Computed values

| Compound | Space group | System | lab value | Functional | Result |
|---|---|---|---|---|---|
| Sn4Se3STe4 | - | 2D sheet | - | DFT-PBE | lattice constant a 7.920 Å; mean distance to the nearest neighbour 2.790 Å; height between the outermost atoms 3.418 Å; shortest distance from Sn to its first shell of neighbours 2.664 Å; longest distance from Sn to its first shell of neighbours 2.948 Å |
| MoTiCN | R3m, #160 | - | - | DFT-r2SCAN | energy of formation -0.88 eV per atom |
| HfSO5 | Pnma, #62 | - | - | PBE0 | calculated smallest direct gap 6.523 eV |
| InC | P63/mmc, #194 | - | - | CHGNet 0.3.0 (machine-learned potential) | volume 16.4 Å³ per atom |
| SnSi2 | I-4m2, #119 | - | - | PET-OMAD-S (machine-learned potential) | energy of formation 0.13 eV per atom |
| ordered W0.25Mo0.75C | P63/mmc, #194 | +2.4% biaxial strain in (0001), no Poisson relaxation | - | DFT-PBEsol | density of states within about 0.4 eV of the Fermi level 0.370 states/eV per atom; energy relative to the unstrained cell 28.25 meV/atom; mean in-plane stress, positive in tension 17.46 GPa |
| wurtzite gallium(III) arsenide | - | +4.5% shear, axes [11-20] and [1-100] | unstrained GaAs (sphalerite, F-43m): band gap 1.42 eV (298 K) | HSE06@PBE | calculated band gap 1.04 eV |
| Ti3SeS2 | P-6m2, #187 | +0.5% uniaxial strain parallel to [0001] | - | PET-OMat-S (machine-learned potential) | volume 15.7 Å³ per atom |